DFT results

At the MACE-MPA-0 (machine-learned potential) level, MgHf3N4 (Pm-3m) shows a volume of 11.3 Å³ per atom.
According to HSE06 hybrid DFT, Cu2HgGeS2Te2 (#42) has a volume of 24.4 Å³ per atom.